DFT results

Formula  Symmetry  Method  Result
ordered GaSe0.2S0.8  Immm  PET-OMAD-S (machine-learned potential)  shear modulus (Hill average) 25.24 GPa; Young's modulus (Hill average) 67.32 GPa; Poisson's ratio (Hill average) 0.334; longitudinal speed of sound in a polycrystal 4.454 km/s; transverse speed of sound in a polycrystal 2.224 km/s; elastic Debye temperature 283.0 K
TlYbS2  P63/mmc  HSE06  elastic constant C33 94.36 GPa; elastic constant C44 23.13 GPa; Poisson's ratio (Hill average) 0.266; longitudinal speed of sound in a polycrystal 3.466 km/s; transverse speed of sound in a polycrystal 1.957 km/s; elastic Debye temperature 221.2 K